{"compound": "Ru(10-15): cyclo[C(CHCH2)CHCHCHCHCH]* → cyclo[C(CHCH)CHCHCHCHCH]* + H*", "method": "rev-vdW-DF2", "C-H bond length in the transition state (breaking bond) [Å]": 1.64, "transition-state imaginary-mode wavenumber with immobile slab atoms, sign dropped [cm⁻¹]": 862, "net Bader charge of the adsorbate at the transition state [e]": -0.79, "ZPE(TS) − ZPE(reactant state) [eV]": -0.18}
{"compound": "aqueous conversion of [Ba(NH3)(H2O)8]²⁺ (capped square antiprismatic, singlet) to [Ba(NH3)(H2O)6]²⁺ (capped trigonal prismatic, singlet)", "system": "stoichiometry completed with H₂O(l)", "method": "PBE0-D3(BJ)/SMD//B3LYP-D4 with no outer waters", "remark": "not checked against measurements", "standard ΔG at 25 °C [kJ mol⁻¹]": -15.5}
{"compound": "isolated neutral C–Cs atom pair", "system": "lowest-energy electronic solution found, head-on encounter, energy as ECM", "method": "scalar-relativistic ωB97M-V", "remark": "not checked against measurements", "internuclear separation at closest approach for E = 1 eV [Å]": 1.819, "internuclear separation at closest approach for E = 3 eV [Å]": 1.659, "internuclear separation at closest approach for E = 10 eV [Å]": 1.422, "internuclear separation at closest approach for E = 30 eV [Å]": 1.187, "internuclear separation at closest approach for E = 100 eV [Å]": 0.916, "internuclear separation at closest approach for E = 300 eV [Å]": 0.662}
{"compound": "acetic acid adsorbed on fluorinated α-Al2O3(0001), with 15.3 bridging F per nm²", "system": "coverage 0.73 × 10¹⁴ cm⁻², molecular state", "method": "r2SCAN+rVV10", "deformation energy of the surface [eV]": 0.01, "deformation energy of the adsorbate [eV]": 0.00, "interaction energy of adsorbate and substrate frozen in their adsorbed geometries [eV]": -0.33, "nonlocal correlation contribution to the adsorption energy (dispersion) [eV]": -0.20}
{"compound": "cubic rocksalt (B1) AlN with magnesium and zirconium substituting 12.5% and 12.5% of the cations, respectively", "system": "zero stress, one Al36Mg6Zr6N48 special quasirandom structure (SQS)", "method": "DFT (LDA)", "remark": "the same calculation in r2SCAN+rVV10 missed its lab check", "ΔE relative to wurtzite [meV per formula unit]": 73.1}
{"compound": "the gas-phase reaction TeCl(OMe) → TeCl + OMe", "method": "ωB97M(2)//PBE0-D3(BJ)", "remark": "not checked against measurements; spin-orbit coupling is treated only roughly", "ΔH_diss(298 K) of the bond [kJ mol⁻¹]": 224.5}
{"compound": "wurtzite aluminum nitride", "system": "Mn dopant on an Al site (Mn_Al)", "method": "DFT-r2SCAN", "minimum Mn–N interatomic distance in charge state +2 [Å]": 1.81, "Mn dopant offset from the lattice site at q = +2 [Å]": 0.01, "minimum Mn–N interatomic distance in charge state +1 [Å]": 1.88, "Mn dopant offset from the lattice site at q = +1 [Å]": 0.05, "minimum Mn–N interatomic distance in charge state 0 [Å]": 1.92, "Mn dopant offset from the lattice site at q = 0 [Å]": 0.01}
{"compound": "the gas-phase dissociative electron attachment e⁻ + SnF4(NMe3) → SnF4⁻ + NMe3", "method": "B2GP-PLYP-D3(BJ)//ωB97X-D3(BJ)", "remark": "not checked against measurements", "minimum energy thermochemically required for the reaction at 0 K [eV]": -0.92}